* Hf4GeC2S [P-6m2]: HSE06 (remark: doubtful: it includes the strain energy of another functional's geometry) ΔEf -1.18 eV/atom
* KH [P63/mmc]: LDA calculated minimum vertical band gap 2.977 eV
* 3R-NbS2 [#160]: rMS-RPBEl N(E) within ~0.4 eV of EF 0.701 states/eV per atom
* InSbS3 [#36], ε_[010] = +1.2%, uniaxial: PBE0 calculated minimum vertical band gap 2.342 eV